Computed values

Measurements on FeV (Pm-3m) find a saturation moment per atom of 0.49 μB (CuZn type, 0 K, ordered state). Calculations on B2 FeV with DFT (LDA) yield a net magnetic moment of 0.35 μB/atom.
Experiment gives TeO2 (α, P41212) at ambient pressure an optical gap of 3.75 eV. Calculations on TeO₂ (space group Fdd2, no. 43) (at 5 GPa) with hybrid DFT (HSE06) yield a calculated band gap of 4.46 eV.
Calculations on AlCuPt₂ (space group I4/mmm, no. 139) with DFT-PBEsol yield a formation energy of -0.72 eV/atom.
Calculations on B₂NP (space group P3m1, no. 156) ((112̄0)-plane biaxial strain: +1.5%) with DFT (r2SCAN) yield an energy relative to the unstrained cell of 6.802 meV/atom and a mean in-plane stress, positive in tension of 8.273 GPa.
Calculations on Sn₄NiIr (space group P4/mmm, no. 123) with DFT (r2SCAN) yield a volume of 20.7 Å³/atom.
With DFT-PBEsol, we obtain for Fe₂Sb (space group P4/nmm, no. 129) a volume of 15.0 Å³/atom.
Calculations on Rb3CdH5 (space group I4/mcm) (+0.8% biaxial strain in the (001) plane) with DFT (r2SCAN) (remark: without LO-TO splitting) yield a highest zone-center phonon frequency of 1430 cm-1.
Calculations on GaCo₂Ge (space group Fm3̄m, no. 225) ((001)-plane biaxial strain: +1.5%) with DFT-PBEsol yield a lowest optical phonon at the zone centre (negative if imaginary) of 169.2 cm⁻¹.
With DFT-PBEsol, we obtain for ordered Ga₀.₅Al₀.₅N (space group Pmmn, no. 59) a volume of 8.9 Å³/atom.
Calculations on L12 Pt₃Ti with hybrid DFT (HSE06) (remark: without LO-TO splitting) yield a highest zone-center phonon frequency of 173 cm-1.
With PET-MAD-S 1.6 (machine-learned potential), we obtain for CdRa₂SeO₆ (space group Fm3̄m, no. 225) (remark: without LO-TO splitting) a highest zone-center phonon frequency of 581 cm-1.
With DFT (r2SCAN), we obtain for ZnCu₂GeTe₃S (space group Cm, no. 8) ([010] axis strained uniaxially by +3.6%) a lowest optical phonon at the zone centre (negative if imaginary) of 60.28 cm⁻¹.
Calculations on NiGeO₃ (space group R3c, no. 161) with PET-OMat-S (machine-learned potential) (remark: not the ground state) yield a lowest optical phonon at the zone centre (negative if imaginary) of 184.1 cm⁻¹.
Calculations on InZn₃Zr₂ (space group Pmm2, no. 25) with DFT (r2SCAN) yield a density of 7.468 g/cm³, a mean distance to the nearest neighbour of 2.626 Å, a lattice constant a of 3.257 Å, a lattice constant b of 4.382 Å, a lattice constant c of 7.687 Å and a mean distance from the In site to its 3 nearest neighbours of 2.610 Å.
Calculations on Pb₃HgSe₃Te (space group R3m, no. 160) with optPBE-vdW yield a calculated band gap of 0.62 eV.
With mBEEF, we obtain for ordered PbTi₀.₅Hf₀.₅O₃ (space group P4mm, no. 99) (remark: doubtful: it relaxed to a cell whose proportions differ from the given one's by over 8%) a formation energy of -2.62 eV/atom.
With DFT-PBEsol, we obtain for Ca2N2H (space group C2/c) a formation energy of -0.71 eV/atom.
With PET-MAD-S 1.6+D3(BJ) (machine-learned potential), we obtain for Ag₂Ba₂SeTeCl₂ (space group P4mm, no. 99) a shear modulus (Hill average) of 17.71 GPa, a Young's modulus (Hill average) of 46.02 GPa, an elastic constant C11 of 68.42 GPa, an elastic constant C12 of 25.56 GPa, an elastic constant C13 of 29.60 GPa and an elastic constant C33 of 43.96 GPa.
With DFT-PBEsol, we obtain for ordered NaLiS₀.₅Se₀.₅ (space group P4mm, no. 99) a volume of 18.6 Å³/atom.
With DFT (r2SCAN), we obtain for ZrZnInAl (space group Pmmm) a calculated band gap of 0.00 eV.
Calculations on ScInN2 (space group P4/nmm) with DFT-PBEsol yield a mean electron effective mass of 0.29 m_e.
Calculations on VSe₂ (space group R3m, no. 160) (at 3 GPa) with DFT (LDA) yield a net magnetic moment of 0.11 μB/atom.
With DFT (r2SCAN), we obtain for AlGa₂Ni₃ (space group P4/mmm, no. 123) a volume of 11.8 Å³/atom.
Calculations on IrCoTa₂Zr₂Si₄ (space group C222, no. 21) with hybrid DFT (HSE06) yield a density of states within about 0.4 eV of the Fermi level of 0.488 states/eV per atom, a spin polarisation near the Fermi level of 14.02 % and a largest spin moment on one atom of 1.837 μB.